Simulation summary

With r2SCAN, we obtain for CuBSe2 (#115) (temperature: 300, carriers: holes, doping: 19) an AMSET-calculated p-type mobility at room temperature along the axis with the second-highest mobility of 368 cm²/Vs, a POP share of the total hole scattering rate at room temperature (pure crystal) of 77 %, an AMSET-calculated mobility at room temperature for a hole concentration of 10¹⁹ cm⁻³ of 131 cm²/Vs, a σ (p = 10¹⁹ cm⁻³, 300 K, AMSET) of 209 S/cm, a DP constant for holes of 3.2 eV and an ε∞ used in AMSET of 9.5. With r2SCAN, we obtain for SnRh2 (#62) a ρ of 11.40 g cm⁻³, a ΔE vs. competing phases of -11 meV/atom, a cohesive energy (E_coh) of 5.05 eV atom⁻¹ and a N(EF) of 0.54 per eV per atom.